Simulation summary

When La5RhZn2 (Pbam) is calculated with r2SCAN meta-GGA, the interband imaginary permittivity ε″ at 3 eV is 8.7 and the interband imaginary permittivity ε″ at 5 eV is 5.6.

We ran r2SCAN meta-GGA on NaLi3Th2Se6 (C2/m) and found that its distance between the nearest lithium and selenium atoms is 2.66 angstrom, its distance between the nearest thorium and selenium atoms is 2.75 angstrom and its distance between the nearest sodium and selenium atoms is 3.00 angstrom.

When Ag2BiAsSe4 (Imma) is calculated with HSE06 hybrid DFT, the theoretical direct band gap is 1.28 eV, the theoretical band gap including spin-orbit coupling is 0.23 eV and the theoretical Eg^dir (with SOC) is 1.18 eV.

When Zn3Fe4Mo6O24 (P-1) is calculated with r2SCAN+U, the formation energy from the elements is -1.79 eV atom⁻¹.